With PET-OMat-S (machine-learned potential), we obtain for the (100) face of HfZrO4 (space group Pmmn) (5.4 Å thick) a surface formation energy of 1.7 J m-2. Calculations on the (110) face of Ni2GeSi (space group Pmm2) (6.9 Å thick) with LDA yield a surface formation energy of 1.1 J m-2. With PBE, we obtain for the (010) face of TiNiGe (space group Pnma) (7.5 Å thick) a surface formation energy of 2.2 J m-2. With AM05, we obtain for the (110) surface of SrAg2 (space group Imma) (8.2 Å film) (remark: doubtful: it includes the strain energy of another functional's geometry) a surface formation energy of 0.9 J m-2. Calculations on the (110) face of TiMo4 (space group I4/m) (10.0 Å thick) with PBE yield a surface formation energy of 3.1 J m-2. With MACE-MPA-0 (machine-learned potential), we obtain for the (110) face of orthorhombic tridymite (SiO2) (space group C222_1) (13.1 Å thick) a surface formation energy of 1.7 J m-2. Experiment gives SiO2 (phase not stated) a mean surface energy of 0.287 J/m². Calculations on the (100) face of Cu2AlN2I (space group I-4m2) (7.6 Å thick) with PET-OMAD-S (machine-learned potential) yield a surface formation energy of 0.4 J m-2. Calculations on the (100) face of ZrRuNiSi2 (space group I-4m2) (5.8 Å thick) with r2SCAN+rVV10 (remark: doubtful: it includes the strain energy of another functional's geometry) yield a surface formation energy of 2.7 J m-2. With SCAN, we obtain for the (0001) face of α-Ti (18.6 Å thick) (remark: doubtful: it includes the strain energy of another functional's geometry) a surface formation energy of 2.2 J m-2. Experimentally, Ti (P63/mmc) has a mean surface energy of 1.7 J/m². Calculations on the (010) face of beta-Ga2Se3 (space group Cc) (12.0 Å thick) with PET-OMAD-S+D3(BJ) (machine-learned potential) yield a surface formation energy of 0.6 J m-2. Calculations on the (100) face of WMo3N2 (space group Imm2) (4.2 Å thick) with PBE (remark: doubtful: it includes the strain energy of another functional's geometry) yield a surface formation energy of 2.0 J m-2. With PW91, we obtain for the (001) face of rutile-type VF2 (4.9 Å thick) (remark: doubtful: it includes the strain energy of another functional's geometry) a surface formation energy of 1.0 J m-2. With r2SCAN+SOC, we obtain for the (001) face of W2Mo5 (space group C2/m) (5.2 Å thick) (remark: doubtful: it includes the strain energy of another functional's geometry) a surface formation energy of 3.5 J m-2. Calculations on the (110) surface of TiWSi4 (space group F222) (6.1 Å film) with MACE-MPA-0 (machine-learned potential) yield a surface formation energy of 2.4 J m-2. With PBE+D3(BJ), we obtain for the (10-10) face of ZnO (11.2 Å thick) (remark: doubtful: it includes the strain energy of another functional's geometry) a surface formation energy of 1.2 J m-2. Calculations on the (11-20) face of TaSiC2 (space group R3m) (6.4 Å thick) with rev-vdW-DF2 (remark: doubtful: it includes the strain energy of another functional's geometry) yield a surface formation energy of 2.1 J m-2. Calculations on the (001) face of β-GaAlO3 (5.6 Å thick) with PBEsol yield a surface formation energy of 0.9 J m-2. Calculations on the (11-20) surface of RuRh (space group R-3m) (4.0 Å film) with PBE yield a surface formation energy of 2.6 J m-2. With rSCAN, we obtain for the (110) surface of Al (space group Fm-3m) (12.8 Å film) (remark: doubtful: it includes the strain energy of another functional's geometry) a surface formation energy of 1.0 J m-2. In the lab, Al (fcc, Fm-3m) shows a mean surface energy of 1.1 J/m². Calculations on the (11-20) face of InBNP (space group P3m1) (10.1 Å thick) with PW91 (remark: doubtful: it includes the strain energy of another functional's geometry) yield a surface formation energy of 0.6 J m-2. With PBE, we obtain for the (001) surface of rock-salt InN (space group Fm-3m) (7.0 Å film) (remark: doubtful: it includes the strain energy of another functional's geometry) a surface formation energy of 0.7 J m-2. Calculations on the (010) face of HfZr2TiN2 (space group Amm2) (11.4 Å thick) with PET-OMAD-S (machine-learned potential) yield a surface formation energy of 2.1 J m-2. With PBEsol, we obtain for the (001) face of rutile-type IrO2 (4.7 Å thick) a surface formation energy of 2.9 J m-2. Calculations on the (11-20) face of GaAlSb2 (space group R3m) (4.3 Å thick) with PBE+D3(BJ) (remark: doubtful: it includes the strain energy of another functional's geometry) yield a surface formation energy of 0.6 J m-2.